First-principles data

r2SCAN+D3(BJ)-ATM predicts that a V$_{3}$PO$_{7}$(11$\bar{2}$0) slab (R3m, #160) (12.0 Å thick layer) has an ionization potential of 4.54 eV. HSE06 gives an Al$_{2}$BAs$_{3}$(010) slab (Imm2, #44) (11.4 Å thick layer) an ionization potential of 5.02 eV. HISS predicts that a thin (11$\bar{2}$0)-oriented layer of RbRuF$_{6}$ (~8 Å thick, outermost F replaced by Cl) has an ionization potential of 9.35 eV. rev-vdW-DF2 gives a nanosheet of SnGeS$_{2}$Se$_{2}$ (Cm, #8) (1 monolayer) (remark: doubtful) an ionization potential of 5.98 eV. SG4 gives a Ca$_{2}$SnO$_{4}$(100) slab (Pbam, #55) (14.3 Å thick layer) an ionization potential of 5.39 eV. PBEsol gives a Cd$_{4}$SnS$_{3}$Te$_{2}$(11$\bar{2}$0) slab (R3m, #160) (4.1 Å thick layer) an ionization potential of 5.38 eV. r2SCAN+D3(BJ)-ATM predicts that a LaYSc$_{2}$O$_{6}$(010) slab (Pmn2$_{1}$, #31) (11.5 Å thick layer) has an ionization potential of 5.80 eV. optB88-vdW predicts that a nanosheet of InGa$_{2}$Te$_{2}$Se (Cm, #8) (1 monolayer) has an ionization potential of 5.12 eV.